[PBEsol] AgSO4 in P-1: lowest Γ-point phonon frequency excluding acoustic modes (imaginary reported as negative) = 65.70 cm⁻¹
[PBEsol] K2SeO3 in P-3m1: orientationally averaged effective hole mass (harmonic average) = 3.405 mₑ, C11 = 43.63 GPa, C12 = 30.51 GPa, C13 = 16.76 GPa, C33 = 38.42 GPa, C44 = 1.68 GPa
[r²SCAN] Hf₂RhPt₃ in P4mm, fixed Hf₂RhAu₃ cell: average nearest-neighbor distance ⟨d_NN⟩ = 2.803 angstrom, average of the 10 shortest interatomic distances from the Pt site = 2.884 angstrom
[LDA] Al5Ni in P4/mmm: electronic density of states near the Fermi level (within about 0.2 eV) = 0.397 states/eV per atom
[r²SCAN] In2GaTe2Se in P-3m1, +3% biaxial strain in the (11-20) plane: lattice parameter a = 4.305 angstrom, c-axis length = 10.68 angstrom, density ρ = 6.309 g cm⁻³, average nearest-neighbor distance ⟨d_NN⟩ = 2.978 angstrom, shortest center-to-vertex distance in the In coordination polyhedron = 2.956 angstrom, maximum first-shell In–neighbour separation r_max = 3.095 angstrom
[r²SCAN] CsPbBr₃ (cesium lead bromide) in R-3c (remark: without LO-TO splitting): top zone-centre optical mode = 158 cm⁻¹
[r²SCAN] Ga₄N₃P in P-43m, fixed Al₄N₃P cell: calculated bandgap energy = 0.18 eV
[LDA] MgLaNi₂Ga₂ in P-3m1: electronic density of states near the Fermi level (within about 0.2 eV) = 0.635 states/eV per atom
[rVV10] GaSe (gallium selenide) in C2/m: E_form = -0.54 eV per atom [expt.: GaSe (phase not stated): formation enthalpy -35 kcal/mol (298 K, combustion calorimetry)]
[rVV10] C5As4 in R3c: lowest Γ-point phonon frequency excluding acoustic modes (imaginary reported as negative) = 20.83 cm⁻¹
[r²SCAN] ordered Sn₀.₂Ge₀.₆Si₀.₂ in Imm2 (remark: without LO-TO splitting): top zone-centre optical mode = 437 cm⁻¹
[OFR2] ScCu4Zn in F-43m: E_form = -0.23 eV per atom
[HSE06] TlCu₃S₂ in C2/m (remark: without LO-TO splitting): top zone-centre optical mode = 320 cm⁻¹
[r²SCAN] SrSiO3 in Pm-3m, -2.4% uniaxial strain along [110] (remark: without LO-TO splitting): top zone-centre optical mode = 687 cm⁻¹
[PBEsol] Hf₄N₂AsTe in P-6m2, fixed Hf₄C₂AsTe cell: electronic density of states near the Fermi level (within about 0.2 eV) = 0.391 states/eV per atom
[PBEsol] Zn2ZrO4 in Pbam: average volume per atom = 11.7 Å^3/atom
[PBEsol] Sr₄Te₃ in R-3m: average volume per atom = 39.5 Å^3/atom
[TM] Ba₂Rh₂Zn in Immm: electronic density of states near the Fermi level (within about 0.2 eV) = 0.396 states/eV per atom
[r²SCAN] AlNbO₄ (aluminum niobate) in Cmmm: orientationally averaged effective hole mass (harmonic average) = 1.645 mₑ
[r²SCAN] TiCrSi₃C₅ in P3m1: lowest Γ-point phonon frequency excluding acoustic modes (imaginary reported as negative) = 88.45 cm⁻¹
[HSE06] B2 MnPd in Pm-3m, +2% biaxial strain in the (110) plane (remark: not the ground state): lowest Γ-point phonon frequency excluding acoustic modes (imaginary reported as negative) = 170.6 cm⁻¹
[r²SCAN] Ni₃AgAu₂In₆ in R-3, (0001) biaxial strain, ε = +3%: lowest Γ-point phonon frequency excluding acoustic modes (imaginary reported as negative) = 58.13 cm⁻¹
[r²SCAN] eta-AuSn₄ in Ccce, (001) biaxial strain, ε = +0.8%: lowest Γ-point phonon frequency excluding acoustic modes (imaginary reported as negative) = 32.19 cm⁻¹
[r2SCAN+SOC] LaGa6Si in P4/mmm (remark: doubtful): electronic density of states near the Fermi level (within about 0.2 eV) = 0.352 states/eV per atom